formula	space group	system	theory	remark	result
triclinic Co₅Ag₃	P1	Cd(Ag) (next to 6 Ag and 6 Co), 1 out of 12	HSE06	doubtful: it includes the strain energy of another functional's geometry	substitution energy -0.19 eV
Mo2RhNi	Pmmm	(110) surface, 8.8 Å film	vdW-DF-cx	-	work function 4.75 eV